Simulation summary

compound & space group & theory & result \\
\hline
Ba4CaIr3O12 & C2/m, #12 & r2SCAN meta-GGA & orbital-resolved DOS at EF for Ba 5d (eV⁻¹ per Ba atom) 0.087; orbital-resolved DOS at EF for Ca 3d (eV⁻¹ per Ca atom) 0.11; orbital-resolved DOS at EF for Ir 5d (eV⁻¹ per Ir atom) 1.27; orbital-resolved DOS at EF for O 2p (eV⁻¹ per O atom) 0.25 \\
F7RuTm & P2_1/m, #11 & r2SCAN meta-GGA & effective electron mass at 9° to the [10−1] direction 40 m₀ \\